Calculated properties

| crystal | symmetry | functional | calculated band gap [eV] |
|---|---|---|---|
| monoclinic C$_{16}$H$_{14}$CaO$_8$ | C2/c | HSE06 | 4.10 |